DFT results

We ran HSE on Na2BrI [P4/mmm] and found that its calculated lowest direct bandgap is 4.883 eV and its E − E(Imma) is 5.76 meV per atom.

When Cs3Tl2GaO6 [C2/m] is calculated with HLE16, the calculated lowest direct bandgap is 1.885 eV.